Computed values

Task: estimate the revTPSS result for Ge2C3 (I-4m2).
Answer: theoretical minimum vertical band gap 0.903 eV

Q: What does HSE12s give for ordered Sc0.75Al0.25N (Pm-3m, cubic) (biaxially strained by +4.5% in the (001) plane)?
A: The theoretical minimum vertical band gap is 1.582 eV.